First-principles data

Within HISS, an isolated sheet of InSbSe3 (remark: doubtful) is found to have an EA of 4.56 eV. The (100) surface plane of BaCuPS4 [No. 82] (13.5 Å thick film) was studied in HISS, where its EA equals 2.16 eV.